DFT results

Task: estimate the PBEsol result for Si with 2 Na and 1 H added and 1 host atom(s) removed (charge state −1, configuration 66771f).
Answer: energy from the start 0.65 eV

Q: What does PBEsol give for HfO2: monoclinic HfO2 with 3 O added, in charge state −2, structure e757fa?
A: The energy from the start is -0.09 eV.

Q: What does PBEsol give for Al2O3: α-Al2O3 with 3 H added, in charge state +1, structure 6cdb95?
A: The energy from the start is -1.04 eV.